DFT results

## Sm2NdTl3S6 (space group C2/m)
r²SCAN+rVV10 results
nearest neighbours (Sm–S): 2.81 Å
nearest neighbours (Nd–S): 2.84 Å
nearest neighbours (Tl–S): 3.21 Å

## K4CeBi3S8 (space group R-3m)
r²SCAN+rVV10 results
formation energy: -1.3 eV per atom

## antiperovskite InLa3N
r²SCAN+rVV10 results
states at the Fermi level per eV per atom of its element (La 5d): 0.59
states at the Fermi level per eV per atom of its element (La 4f): 0.055
states at the Fermi level per eV per atom of its element (In 5s): 0.002
states at the Fermi level per eV per atom of its element (In 5p): 0.16
states at the Fermi level per eV per atom of its element (N 2p): 0.036

## InNi6Sc13 (space group R-3m)
r²SCAN results
volume: 19 Å³ per atom